Computed values

Task: estimate the ωB97X-D3(BJ) result for NiCl2 + SiH2Cl2 → NiH(SiHCl2)Cl2 (gas phase, oxidative addition).
Answer: atomic charge of Ni in the first reactant from Hirshfeld population analysis 0.41 e, length of the silicon–hydrogen bond that reacts in the second reactant 1.47 Å, MBO(Si–H) for the reacting bond in the second reactant 0.94 and Hirshfeld partial charge on the Si atom of the second reactant 0.35 e